Computed values

| crystal | symmetry | theory | result |
|---|---|---|---|
| Ca₃Au₂Sb₂ | C2/m, monoclinic | r2SCAN+rVV10 | average Bader charge of Ca 1.41 e; average Bader charge of Au -0.92 e; average Bader charge of Sb -1.20 e |
| Ba2OS | Cmc21 | r2SCAN+rVV10 | average Bader charge of Ba 1.45 e; average Bader charge of O -1.47 e; average Bader charge of S -1.44 e |
| Co₄PdAl₅ | P4/mmm, tetragonal | r²SCAN | average Bader charge of Co -2.04 e; average Bader charge of Pd -1.64 e; average Bader charge of Al 1.96 e |
| Zr3Co2Ru | Cmmm | r²SCAN | average Bader charge of Zr 1.41 e; average Bader charge of Co -1.24 e; average Bader charge of Ru -1.77 e |
| Mg₅Sb₄ | Cmce, orthorhombic | r²SCAN | average Bader charge of Mg 1.57 e; average Bader charge of Sb -1.97 e |
| Ba₄RhAg₂ | C2/m, monoclinic | r²SCAN | average Bader charge of Ba 0.93 e; average Bader charge of Rh -1.80 e; average Bader charge of Ag -0.95 e |
| LaTiTaGe₂ | I4̄m2, tetragonal | r²SCAN | average Bader charge of La 1.49 e; average Bader charge of Ti 1.11 e; average Bader charge of Ta 0.32 e; average Bader charge of Ge -1.46 e |
| AcScNpO6 | P-31c | r2SCAN+U | average Bader charge of Sc 2.09 e; average Bader charge of Ac 2.41 e; average Bader charge of Np 2.81 e; average Bader charge of O -1.22 e |
| Ag₂Zn₈Ga | C2/m, monoclinic | r²SCAN | average Bader charge of Ag -0.31 e; average Bader charge of Zn 0.09 e; average Bader charge of Ga -0.13 e |
| Ca2FeReO6 | P21/c | r2SCAN+U | average Bader charge of Ca 1.61 e; average Bader charge of Fe 1.54 e; average Bader charge of Re 2.79 e; average Bader charge of O -1.26 e |
| LiTl₂AlF₆ | Fm3̄m, cubic | r²SCAN | average Bader charge of Li 0.94 e; average Bader charge of Tl 0.88 e; average Bader charge of Al 2.63 e; average Bader charge of F -0.89 e |
| MgNiNpO₆ | C2/c, monoclinic | r2SCAN+U | average Bader charge of Mg 1.78 e; average Bader charge of Ni 1.45 e; average Bader charge of Np 2.94 e; average Bader charge of O -1.03 e |
| BaCu₃As₂ | C2/m, monoclinic | r²SCAN | average Bader charge of Ba 1.30 e; average Bader charge of Cu 0.14 e; average Bader charge of As -0.87 e |
| CaCePt₄ | F4̄3m, cubic | r²SCAN | average Bader charge of Ca 1.39 e; average Bader charge of Ce 1.56 e; average Bader charge of Pt -0.74 e |
| aluminum sulfide | C2/m, monoclinic | r²SCAN | average Bader charge of Al 2.37 e; average Bader charge of S -1.58 e |
| ZnTiSb₂O₆ | P1, triclinic | r²SCAN | average Bader charge of Zn 1.38 e; average Bader charge of Ti 2.26 e; average Bader charge of Sb 1.97 e; average Bader charge of O -1.26 e |